* SrRuO3 (space group I4/mcm), Ge substituting for O (6-fold site), 1 in 24: DFT-PBEsol energy of substitution 6.3 eV
* Zn<sub>4</sub>Pd<sub>4</sub>La<sub>3</sub> (space group C2/m), gallium on the zinc site, 1 in 12: BEEF-vdW (remark: doubtful: it includes the strain energy of another functional's geometry) energy of substitution -0.3 eV
* BiSbAs<sub>2</sub> (space group R3m), germanium on the antimony site, 1 in 7: PET-OMAD-S (machine-learned potential) (remark: doubtful: it includes the strain energy of another functional's geometry) energy of substitution 0.1 eV
* Cu<sub>2</sub>Ba<sub>3</sub>Cs<sub>2</sub>Sb<sub>2</sub>S<sub>10</sub> (space group P-1), germanium on the antimony site, 1 in 4: DFT-r2SCAN energy of substitution 0.5 eV
* Al<sub>3</sub>Cu<sub>2</sub>NiIr<sub>2</sub> (space group Cmm2), platinum on the nickel site, 1 in 4: DFT-PBEsol energy of substitution -0.3 eV
* HfSHBr, Nb substituting for Hf in a sheet, 1 in 9: PET-OMat-S (machine-learned potential) energy of substitution 2.2 eV
* ilmenite-type VCuO<sub>3</sub> (space group R-3), gallium on the copper site, 1 in 8: DFT-r2SCAN energy of substitution -1.6 eV
* ordered In<sub>0.25</sub>Al<sub>0.75</sub>P<sub>0.75</sub>Sb<sub>0.25</sub> (space group R3m), silicon on the aluminum site (next to 4 P), 1 in 12: DFT-r2SCAN energy of substitution 2.2 eV
* Pt3Cu2Al10 (space group I4/mmm), Zn substituting for Cu, 1 in 4: DFT-HSE06 energy of substitution 0.5 eV
* HfMoFe4 (space group F-43m), Ti substituting for Hf, 1 in 4: optB88-vdW (remark: doubtful: it includes the strain energy of another functional's geometry) energy of substitution 0.0 eV
* Fe<sub>13</sub>Ge<sub>3</sub> (space group Pm-3m), cadmium on the germanium site, 1 in 6: PET-OMat-S (machine-learned potential) energy of substitution 1.9 eV
* Ga<sub>2</sub>Ag<sub>2</sub>Ca (space group I4/mmm), cadmium on the gallium site, 1 in 18: r2SCAN+SOC (remark: doubtful: it includes the strain energy of another functional's geometry) energy of substitution 0.5 eV
* A15 InNb<sub>3</sub>, vanadium on the niobium site, 1 in 24: BEEF-vdW (remark: doubtful: it includes the strain energy of another functional's geometry) energy of substitution 0.4 eV
* Sn<sub>4</sub>PdPtCa<sub>2</sub> (space group Amm2), silver on the palladium site, 1 in 4: DFT-r2SCAN energy of substitution 1.4 eV
* CuLaCa<sub>2</sub> (space group P4mm), gold on the copper site, 1 in 8: BEEF-vdW (remark: doubtful: it includes the strain energy of another functional's geometry) energy of substitution -1.3 eV
* ordered Mg<sub>0.5</sub>Cd<sub>0.5</sub>S<sub>0.75</sub>Te<sub>0.25</sub> (space group R3m), iodine on the tellurium site, 1 in 4: DFT-HSE06 (remark: doubtful) energy of substitution 0.9 eV